| crystal | space group | theory | result |
|---|---|---|---|
| H2NbRhSc | P4/nmm | linear response in PBEsol | electron-phonon coupling constant λ 0.53 |
| PtSbTe | P3m1 | r2SCAN+rVV10 | formation energy from the elements -0.40 eV atom⁻¹ |